Simulation summary

At the harmonic transition-state theory on rev-vdW-DF2 level, the dissociation of adsorbed HCHO into CH2* and O* on Ru(0001) carrying 0.6 p-cymene per nm² (1.59 nm² cell, cymene: p-cymene) (remark: this method missed its lab check on clean surfaces' barriers; any barrier to entering the layer is left out) shows a log10 of the reaction probability per collision from the gas (300 °C, if the layer doesn't block it) of -0.1.

According to harmonic transition-state theory on optB88-vdW//rev-vdW-DF2, the reaction (CH3)2NNH2* → N(CH3)2* + NH2* on Rh(111) precovered with 2.5 Me-amd per nm² (1.57 nm² cell, Me-amd: N,N'-dimethylacetamidinate) (remark: the same calculation in rev-vdW-DF2 missed its lab check on clean surfaces' barriers; any barrier to entering the layer is left out; may be too fast, as any rise to the separated fragments isn't counted) has a log10 of the reaction probability per collision from the gas (300 °C, if the layer doesn't block it) of 0.0.

According to harmonic transition-state theory on rev-vdW-DF2, BH3(ads) → BH2(ads) + H(ads) on Mo(321) at a N(CH3)2 precoverage of 3.6 nm⁻² (A = 1.11 nm²) (remark: this method missed its lab check on clean surfaces' barriers; any barrier to entering the layer is left out) has a log10 of the reaction probability per collision from the gas (300 °C, if the layer doesn't block it) of 0.0.